First-principles data

Mg4Si3GeN8 (space group P1, no. 1); HSE (remark: doubtful: it includes the strain energy of another functional's geometry); energy of mixing from MgGeN2 and MgSiN2 in the Pna21 structure 3.722 meV/atom
Mg2SiGeN4 (space group Pc, no. 7); HSE (remark: doubtful: it includes the strain energy of another functional's geometry); energy of mixing from MgGeN2 and MgSiN2 in the Pna21 structure 2.393 meV/atom